r2SCAN meta-GGA gives ordered HgS0.8Se0.2 (Imm2) (on the lattice of Cd5S4Se) a nearest-neighbor distance averaged over all atoms of 2.552 angstrom and a mean distance between the mercury site and the 4 closest atoms of 2.571 angstrom. PBE+U gives B6Co12Gd (R-3m) a mean atomic volume of 9.9 Å³ per atom.